First-principles data

- monolayer MoS2, with one top S in 16 missing, reaction ZnEt2 → ZnEt* + Et* (dissociative adsorption), surface supercell of 1.40 nm²: r2SCAN+rVV10 (remark: a structure isn't fully relaxed) length of the new Zn-S bond in the product 2.47 Å, length of the new C-Mo bond in the product 2.52 Å